First-principles data

DFT-LDA run on wurtzite ZnO with 2.08% uncompensated vacancies on the oxygen sublattice, stress-free, Zn48O47 cell (remark: not checked against measurements) finished: piezoelectrically stiffened longitudinal sound velocity along the c axis = 6.44 km s⁻¹
HSE run on wurtzite GaN with Zn on 12.5% of the cation sites and Zr on 12.5% of the cation sites, stress-free, one quasi-random Ga36Zn6Zr6N48 cell (remark: not checked against measurements) finished: piezoelectrically stiffened longitudinal sound velocity along the c axis = 7.11 km s⁻¹
GGA-PBEsol run on wurtzite Al0.67Sc0.33N with Ge on 12.5% of the cation sites and compensating vacancies on 4.17% of the cation sites, stress-free, one quasi-random Al24Sc16Ge6N48 cell finished: piezoelectrically stiffened longitudinal sound velocity along the c axis = 7.95 km s⁻¹
r²SCAN run on wurtzite AlN with Y on 25% of the cation sites, with the dopants confined to every second basal plane, stress-free, Al36Y12N48 cell finished: piezoelectrically stiffened longitudinal sound velocity along the c axis = 8.77 km s⁻¹
r²SCAN run on wurtzite Al0.75Sc0.25N with Mg on 2.08% of the cation sites and O on 2.08% of the anion sites, stress-free, one quasi-random Al35Sc12MgN47O cell finished: piezoelectrically stiffened longitudinal sound velocity along the c axis = 9.33 km s⁻¹
r²SCAN run on oxygen-doped wurtzite Al0.67Sc0.33N (6.25% of the anion sites) with 2.08% compensating cation vacancies, stress-free, one quasi-random Al31Sc16N45O3 cell finished: piezoelectrically stiffened longitudinal sound velocity along the c axis = 8.73 km s⁻¹
DFT-LDA run on wurtzite Al0.67Sc0.33N with Y on 12.5% of the cation sites, stress-free, one quasi-random Al26Sc16Y6N48 cell finished: piezoelectrically stiffened longitudinal sound velocity along the c axis = 7.88 km s⁻¹
r2SCAN+rVV10 run on wurtzite GaN alloyed with Zn and Si at 16.7% and 16.7% of the cation sites, respectively, (0001) film at 0% biaxial strain, one quasi-random Ga32Zn8Si8N48 cell (remark: not checked against measurements) finished: piezoelectrically stiffened longitudinal sound velocity along the c axis = 8.35 km s⁻¹